- near-interface Si vacancy in Si4O5N2/Si(001), 3.4 Å on the Si side of interface 1, site bonded to 4 Si atoms: r2SCAN meta-GGA (remark: one site in one model; a nearby site is lower; a lower state of another sort isn't counted; not converged with the cell's size; a broken-symmetry spin state; the same calculation in HSE06 missed its lab check) effective electron correlation energy, U_eff, of the defect in charge state -1 0.29 eV
- Al vacancy in the interfacial region of pseudomorphic Al0.5Ga0.5N on GaN(0001), d = 3.5 Å into Al0.5Ga0.5N from interface 2, (000-1) N-face of GaN abutting Al0.5Ga0.5N, NN: 4 N: HSE06 hybrid DFT (remark: one site in one model; the defect moves or rebonds away from this site; not converged with the cell's size; this method missed its lab check) effective electron correlation energy, U_eff, of the defect in charge state +3 1.03 eV
- interstitial O atom in the vicinity of the a-Al2O3/a-InGaZnO4 interface, site in a-InGaZnO4 at 4.4 Å from interface no. 1, bound to 2 O in the +2 state and to 2 Ga plus 1 Zn in the -2 state: r2SCAN meta-GGA (remark: one site in one model; includes a wider rearrangement of the stack; the defect moves or rebonds away from this site; not converged with the cell's size; the same calculation in HSE06 missed its lab check) effective electron correlation energy, U_eff, of the defect in charge state -1 0.00 eV
- near-interface V_C for SiO2 on polar-face 4H-SiC (model 3), 6.4 Å from the SiO2/4H-SiC(0001) interface (Si face, interface 1), on the SiC side, site bonded to 4 Si: HSE06 hybrid DFT (remark: one site in one model; this method missed its lab check) effective electron correlation energy, U_eff, of the defect in charge state +1 0.08 eV, effective electron correlation energy, U_eff, of the defect in charge state 0 1.11 eV, effective electron correlation energy, U_eff, of the defect in charge state -1 0.12 eV
- As-vacancy defect near the interface between HfO2 and GaAs(110), depth 5.0 Å into GaAs from interface 1 (top GaAs(110)/HfO2 interface), bonded to 4 Ga: TASK (remark: one site in one model; the defect moves or rebonds away from this site; the same calculation in HSE06 missed its lab check) effective electron correlation energy, U_eff, of the defect in charge state -1 0.33 eV, effective electron correlation energy, U_eff, of the defect in charge state -2 -0.42 eV
- V_Si near the interface of a pseudomorphic Ge film on Si(001), 7.5 Å on the Si side of interface 1, site bonded to 4 Si atoms: TASK (remark: one site in one model; the same calculation in HSE06 missed its lab check) effective electron correlation energy, U_eff, of the defect in charge state -1 0.03 eV
- As vacancy near the As-terminated In0.5Ga0.5As(001)/Al2O3 interface, depth 3.8 Å into In0.5Ga0.5As from interface 1 (top As-terminated In0.5Ga0.5As(001)/Al2O3 interface), bonded to 2 Ga and 2 In: HSE06 hybrid DFT (remark: one site in one model; the defect moves or rebonds away from this site; includes a wider rearrangement of the stack; not converged with the cell's size; this method missed its lab check) effective electron correlation energy, U_eff, of the defect in charge state -2 -0.47 eV